Calculated properties

1. orthorhombic CaLaAgSi$_{3}$ (Fmmm), antimony on the silicon site (SbSi) (site 1 of 2), 1/12 substitution: AM05 electronic DOS in a window of about ±0.4 eV centered on the Fermi energy 0.381 states/eV per atom
2. orthorhombic Mg$_{3}$Au$_{2}$In (Pmc2$_{1}$), lead on the indium site (PbIn), 1/4 substitution: HISS electronic DOS in a window of about ±0.4 eV centered on the Fermi energy 0.235 states/eV per atom
3. monoclinic CuIn$_{2}$Sb$_{2}$ (P2$_{1}$/c): PET-OMAD-S (machine-learned potential) lowest zone-center optical phonon frequency (negative if imaginary) 34.48 1/cm
4. benitoite-type BaSi$_{4}$O$_{9}$, bromine on the oxygen site (BrO) (2-fold site), 1/18 substitution: PBEsol (remark: doubtful: the cell isn't fully relaxed) net spin magnetic moment per cell 1 μ_B, largest atomic spin magnetic moment 0.099 μ_B
5. monoclinic MoAs$_{2}$ (P2$_{1}$): TASK electronic DOS in a window of about ±0.4 eV centered on the Fermi energy 0.202 states/eV per atom
6. hexagonal SnSSe (P6$_{3}$mc): r²SCAN+D3(BJ) computed lowest direct bandgap 1.370 eV
7. SrPdSi (P213), (001) surface, 6.5 Å film: HSE06 (remark: doubtful: it includes the strain energy of another functional's geometry) specific surface energy 1.04 J/m2
8. orthorhombic Cd$_{4}$ZnSe$_{2}$Te$_{3}$ (Imm2), neutral cadmium vacancy (VCd) (site 4 of 4), calculated in a cell of 30 atoms: r²SCAN+D4 (remark: doubtful: the moment doesn't fit the electron count, so bands are partly filled on this k-mesh) computed width of the largest electronic gap close to E$_{F}$ 0.973 eV, computed E$_{gap}$ (HOMO-LUMO) 0.000 eV
9. Pd2PtAl (P4/mmm): PBEsol incompressibility 212 GPa
10. Ti2AgCu3 (P3m1), (11-20) surface, 6.7 Å film: vdW-DF2 computed bandgap 0.00 eV
11. monoclinic Ca$_{2}$Pt$_{2}$GaSn$_{3}$ (Cm), (010) face, t$_{film}$ = 10.9 Å: r²SCAN electronic DOS in a window of about ±0.2 eV centered on the Fermi energy 0.331 states/eV per atom
12. trigonal Pt$_{2}$Cu (P3m1), neutral copper vacancy (VCu) (next to 5 Cu and 7 Pt), calculated in a cell of 36 atoms: HSE06 electronic DOS in a window of about ±0.4 eV centered on the Fermi energy 0.515 states/eV per atom